Within r²SCAN+rVV10, the tetragonal ThScBi(103) surface in I4/mmm, No. 139 is found to have an E_surf of 1.2 J/m2.
Within r2SCAN, the cubic Y6Pd16In7(311) surface in Fm-3m, No. 225 is found to have an E_surf of 1.3 J/m2.
The (11-1) surface of PdHf15O32 in C2 was studied in r2SCAN (remark: may be polar), where its E_surf equals 1.5 J/m2.
Within r2SCAN, the (210) surface of Rh2MnSi in Fm-3m is found to have an E_surf of 2.0 J/m2.
the trigonal Ba2O(10-10) surface in P-3m1, No. 164 was studied in r²SCAN+rVV10, where its E_surf equals 0.4 J/m2.
the cubic HgCd3S4(310) surface in P-43m, No. 215 was studied in r²SCAN+rVV10 (remark: perhaps lowered by a distortion), where its E_surf equals 0.6 J/m2.
Within r2SCAN, the triclinic FeGeSi30(001) surface in P1, No. 1 (ISPIN = 1) is found to have an E_surf of 1.4 J/m2.
the cubic Rb2NaGaF6(210) surface in Fm-3m, No. 225 was studied in r2SCAN, where its E_surf equals 0.6 J/m2.
Within r2SCAN, the rhombohedral CoZr2N2Se2(10-11) surface in R-3m, No. 166 is found to have an E_surf of 0.9 J/m2.
Within r2SCAN, the monoclinic Sr2As7I(111) surface in P21/m, No. 11 is found to have an E_surf of 0.2 J/m2.
Within r²SCAN+rVV10, the orthorhombic K2AgBi(110) surface in Cmcm, No. 63 is found to have an E_surf of 0.4 J/m2.
The (10-10) surface of In5Te in P-3m1 was studied in r²SCAN+rVV10 (remark: perhaps lowered by a distortion), where its E_surf equals 0.5 J/m2.
The (01-11) surface of TlMg24Cd7PS31 in R3m was studied in r2SCAN (remark: may be polar), where its E_surf equals 0.8 J/m2.
The (11-26) surface of Ti3ON in R3c was studied in r²SCAN+rVV10, where its E_surf equals 2.5 J/m2.
Within r2SCAN, the (100) surface of Ca3Ag8PbV16O48 in P422 is found to have an E_surf of 0.6 J/m2.
the monoclinic TmCu3I3Cl3(112) surface in C2/m, No. 12 was studied in r2SCAN, where its E_surf equals 0.2 J/m2.
Within r²SCAN+rVV10, the cubic K2AgSbS3(100) surface in P213, No. 198 is found to have an E_surf of 0.3 J/m2.
Within r2SCAN, the cubic LaPd2Pb(111) surface in Fm-3m, No. 225 (remark: perhaps lowered by a distortion) is found to have an E_surf of 0.8 J/m2.
Within r2SCAN, the monoclinic Li3Ga5N6(40-1) surface in Cm, No. 8 (remark: may be polar) is found to have an E_surf of 1.5 J/m2.
Within r²SCAN+rVV10, the orthorhombic Cs2GeCl4(110) surface in Pnma, No. 62 is found to have an E_surf of 0.2 J/m2.
Within r²SCAN+rVV10, the triclinic Sb11S18(001) surface in P1, No. 1 is found to have an E_surf of 0.3 J/m2.
the monoclinic Ca4TeS3(211) surface in P21/m, No. 11 was studied in r²SCAN+rVV10, where its E_surf equals 0.5 J/m2.
Within r²SCAN+rVV10, the triclinic Cs6Pb5GaBr18(110) surface in P-1, No. 2 is found to have an E_surf of 0.2 J/m2.
Within r2SCAN, the tetragonal NiPd3(001) surface in P4/nmm, No. 129 is found to have an E_surf of 1.8 J/m2.
Within r²SCAN+rVV10, the (10-1) surface of La2Zn3Cl12 in C2/c (remark: perhaps lowered by a distortion) is found to have an E_surf of 0.3 J/m2.
the triclinic Li6TaSb17O48(021) surface in P1, No. 1 was studied in r2SCAN (remark: perhaps lowered by a distortion), where its E_surf equals 1.7 J/m2.
A (111) slab of tetragonal Ca3O(CO4) in I4/mcm, No. 140 was studied in r2SCAN, where its E_surf equals 0.9 J/m2.
the orthorhombic Li4SrO(103) surface in Pmmm, No. 47 was studied in r2SCAN, where its E_surf equals 0.4 J/m2.
The (213) surface of SrNi2B2C in I4/mmm (no spin) was studied in r2SCAN, where its E_surf equals 1.4 J/m2.
Within r2SCAN, the hexagonal ScAlZr2N2(20-21) surface in P63/mmc, No. 194 is found to have an E_surf of 1.7 J/m2.
the orthorhombic Mg2WMoN4(021) surface in Pmmn, No. 59 was studied in r2SCAN, where its E_surf equals 3.0 J/m2.
the monoclinic Cu2Al2Te3S(110) surface in C2, No. 5 was studied in r²SCAN+rVV10, where its E_surf equals 0.5 J/m2.